rev-vdW-DF2 gives SrAg$_{2}$GeSi (space group I4mm) a calculated band gap of 0.00 eV.